r²SCAN+rVV10 predicts that NbHSe2 (space group R3m, rhombohedral) has an energy above hull (E_hull) of 0.0 meV per atom, a cohesion energy of 4.51 eV per atom and a density of 6.16 g/cm3.

r²SCAN+rVV10 shifted to the HSE06 gap predicts that Li2BaTiSe4 (space group I-42m, tetragonal) has a zero-frequency electronic refractive index of 2.38, a high-frequency dielectric constant of 5.67, a refractive index n (λ = 589 nm) of 2.60, a birefringence Δn at long wavelengths of 0.005, a birefringence at 589 nm of 0.030 and a direct absorption edge (α = 1 μm⁻¹) of 2.58 eV.

r²SCAN+rVV10 predicts that Fr2Cu2Cl5 (space group Imma, orthorhombic) has a Fermi-level density of states of 0.26 per eV per atom.

r²SCAN gives Ba2AmB6O12 (space group R-3, rhombohedral) a modulus of the Am atomic spin moment with SO coupling of 6.08 μB and a total spin mag. moment incl. SO coupling of 6.83 μB per formula unit.